First-principles data

According to SCAN, a neutral Al antisite on the Ru site (AlRu) in TiSi2-type RuAl2 (24-atom cell, Ru-rich) (remark: doubtful: it includes the strain energy of another functional's geometry) has a defect formation enthalpy ΔHf of 5.57 eV.
According to HSE06@PBE, GaAl5Sb6 in Pmm2 has a calculated bandgap of 1.52 eV.